Computed values

formula, space group, case, theory, remark, E_surf [J/m2], lab value
Au₂Sn₃(0001) surface, No. 194, 19.7 Å film, hybrid DFT (HSE06), doubtful: it includes the strain energy of another functional's geometry, 0.54, -
LaPdIn(10-10) surface, No. 189, 13.1 Å film, PET-OMat-S (machine-learned potential), -, 0.91, -
VMoRu(100) surface, No. 129, 7.5 Å film, PET-OMat-S (machine-learned potential), -, 2.84, -
ordered Cd₀.₄Zn₀.₆Se(100) surface, No. 119, 4.1 Å film, PET-MAD-S 1.6+D3(BJ) (machine-learned potential), -, 0.46, -
LaCoNiP2, I-4m2, "(100) surface, 5.7 Å film", r²SCAN+rVV10, doubtful: it includes the strain energy of another functional's geometry, 1.71, -
HfAuIn, P-6m2, "(11-20) surface, 11.7 Å film", hybrid DFT (HSE06), doubtful: it includes the strain energy of another functional's geometry, 1.33, -
PtNi₂Cu₃(11-20) surface, No. 187, 5.2 Å film, hybrid DFT (HSE06), doubtful: it includes the strain energy of another functional's geometry, 1.21, -
TaNb₂WC₄(11-20) surface, No. 160, 4.7 Å film, DFT (PBEsol), -, 3.34, -
Cs₃PtO₄(100) surface, No. 139, 10.1 Å film, hybrid DFT (HSE06), doubtful: it includes the strain energy of another functional's geometry, 0.34, -
Sc₄TiIr₅(110) surface, No. 123, 8.7 Å film, DFT (r2SCAN), -, 2.04, -
Mg2Pd5Al, Pbam, "(100) surface, 5.4 Å film", HISS, doubtful: it includes the strain energy of another functional's geometry, 1.52, -
ScTi₂Ga₄(101) surface, No. 139, 8.3 Å film, BEEF-vdW, doubtful: it includes the strain energy of another functional's geometry, 1.40, -
Ba₂Cu₂O₃(100) surface, No. 12, 12.9 Å film, SG4, -, 0.47, -
Li2ZnSi, P63/mmc, "(0001) surface, 12.2 Å film", rVV10, -, 0.52, -
Rb₂NiCl₅(100) surface, No. 107, 7.0 Å film, DFT (r2SCAN), -, 0.15, -
LaRuGe(100) surface, No. 129, 12.9 Å film, r²SCAN+SOC, doubtful: it includes the strain energy of another functional's geometry, 1.19, -
RhCo₂Ni(110) surface, No. 99, 3.6 Å film, DFT (PBEsol), -, 2.69, -
CaAu4Cd2, I4/mmm, "(100) surface, 3.5 Å film", DFT (PBEsol), -, 1.16, -
Ti₂C(100) surface, No. 62, 14.9 Å film, DFT (r2SCAN), -, 2.80, -
NaRhSe2, R-3m, "(11-20) surface, 9.4 Å film", PET-OMat-S (machine-learned potential), -, 0.73, -
CeNiSb₂(101) surface, No. 129, 11.8 Å film, DFT (PBEsol), -, 0.98, -
CaYAuAg, F-43m, "(110) surface, 5.0 Å film", vdW-DF-C09, doubtful: it includes the strain energy of another functional's geometry, 1.12, -
MgYAl(10-10) surface, No. 189, 19.0 Å film, HSE12s, doubtful: it includes the strain energy of another functional's geometry, 1.44, -
YSc₂Al(110) surface, No. 99, 11.7 Å film, BEEF-vdW, doubtful: it includes the strain energy of another functional's geometry, 1.15, -
Rh₂NiAl₃(101) surface, No. 123, 11.2 Å film, hybrid DFT (HSE06), doubtful: it includes the strain energy of another functional's geometry, 2.50, -
Sc₂HfGe₂(100) surface, No. 127, 7.1 Å film, DFT (PBEsol), -, 2.01, -
AgCu₃(110) surface, No. 123, 7.6 Å film, hybrid DFT (HSE06), doubtful: it includes the strain energy of another functional's geometry, 1.13, -
Ni₂CuAl(100) surface, No. 139, 3.7 Å film, mBEEF, doubtful: it includes the strain energy of another functional's geometry, 2.10, -
CrZn₄(110) surface, No. 87, 8.4 Å film, DFT (PBEsol), -, 1.13, -
ZnSe, R3m, "(11-20) surface, 4.0 Å film", hybrid DFT (HSE06), -, 0.26, "ZnSe (F-43m): surface energy 0.6 J/m² ((110) face, fracture energy, fracture experiments)"
LaTlSeTe(11-20) surface, No. 160, 8.9 Å film, DFT (r2SCAN), -, 0.52, -
La₂Pt₃NiIn₂(11-20) surface, No. 156, 9.1 Å film, hybrid DFT (HSE06), doubtful: it includes the strain energy of another functional's geometry, 1.14, -